{"formula": "hexagonal GaN (P63mc) in which Mg substitutes for 2.08% of the Ga (dopant concentration 9.2×10²⁰ cm⁻³)", "case": "periodic array of neutral dopants, at the undoped r2SCAN lattice, no spin-orbit coupling", "xc": "LAK on r2SCAN geometries", "remark": "not checked against measurements", "host-core-aligned shift of the valence band maximum (VBM) with doping [eV]": 0.047, "spectral weight PKm(k) of the valence band edge state [%]": 96, "atom-projected weight of Mg at the valence band edge EV [%]": 0.3, "host-core-aligned shift of the conduction band minimum (CBM) with doping [eV]": 0.076, "retained spectral weight at the conduction band minimum (CBM) [%]": 99, "Mg contribution to the conduction band minimum [%]": 0.2}
{"formula": "P42/mnm phase of SnO2 containing 1.7×10²¹ fluorine atoms per cm³ in place of 3.12% of its oxygen atoms", "case": "periodic array of neutral dopants, at the undoped r2SCAN lattice, no spin-orbit coupling", "xc": "LAK on r2SCAN geometries", "remark": "not checked against measurements", "host-core-aligned shift of the valence band maximum (VBM) with doping [eV]": -0.069, "spectral weight PKm(k) of the valence band edge state [%]": 95, "atom-projected weight of F at the valence band edge EV [%]": 0.2, "host-core-aligned shift of the conduction band minimum (CBM) with doping [eV]": -0.153, "retained spectral weight at the conduction band minimum (CBM) [%]": 99, "F contribution to the conduction band minimum [%]": 0.7}
{"formula": "β-Ga2O3 (C2/m) with Ge on 2.5% of the Ga sites (9.5×10²⁰ cm⁻³)", "case": "periodic array of neutral dopants, site beside 4 O, at the undoped r2SCAN lattice, site symmetry m, no spin-orbit coupling", "xc": "TASK on r2SCAN geometries", "remark": "not checked against measurements; another form is close in energy, and other methods may prefer it", "host-core-aligned shift of the valence band maximum (VBM) with doping [eV]": -0.031, "spectral weight PKm(k) of the valence band edge state [%]": 97, "atom-projected weight of Ge at the valence band edge EV [%]": 0.0, "host-core-aligned shift of the conduction band minimum (CBM) with doping [eV]": -0.138, "retained spectral weight at the conduction band minimum (CBM) [%]": 98, "Ge contribution to the conduction band minimum [%]": 2.9}
{"formula": "c-Si (Fd-3m) containing 1.5×10²¹ B atoms per cm³ on lattice sites (3.12 at.%)", "case": "periodic array of neutral dopants, at the undoped r2SCAN lattice, no spin-orbit coupling", "xc": "HSE06 on r2SCAN geometries", "remark": "not checked against measurements", "host-core-aligned shift of the valence band maximum (VBM) with doping [eV]": 0.186, "spectral weight PKm(k) of the valence band edge state [%]": 99, "atom-projected weight of B at the valence band edge EV [%]": 4.3, "host-core-aligned shift of the conduction band minimum (CBM) with doping [eV]": 0.134, "retained spectral weight at the conduction band minimum (CBM) [%]": 99, "B contribution to the conduction band minimum [%]": 1.2}